Computed values

amorphous 1:3:6 indium-gallium-zinc oxide, Zn atom (neighbours O at 1.99, 2.00 and 2.03 Å; H at 1.61 Å; nearest metal Zn at 2.89 Å; 1.61 Å from the defect) at an O vacancy holding one H (charge -1; as H on metal; the missing O was bonded to 2 Ga and 2 Zn; nearest metals Zn at 1.8 Å, Zn at 2.2 Å, Ga at 2.7 Å, Ga at 3.1 Å and Ga at 3.4 Å) | LAK ΔSCF on r2SCAN geometries (remark: not checked against measurements; a learned potential made the glass; it may ionize in a larger cell; metals trap two of the electrons, and in HSE06 such forms are almost never as stable as charge +1; without the cell's charged background, about 0.2 eV higher per unit of positive charge) | EB(Zn 2p) − ⟨EB(Zn 2p, defect-free film)⟩: 0.31 eV
amorphous 3:2:1 indium-gallium-zinc oxide, nearest metal to an H on metal at interstitial H (charge -1) | r2SCAN ΔSCF (remark: not checked against measurements; a learned potential made the glass; without the cell's charged background, about 0.2 eV higher per unit of positive charge; some sites include a lasting rearrangement of the glass; most sites probably have a lower form) | minimum Zn 2p core-level binding-energy shift over 7 Zn sites (relative to the Zn mean in the defect-free film): -0.39 eV | Zn 2p BE shift vs. the defect-free film's Zn mean (highest of 7 sites occupied by Zn): 0.25 eV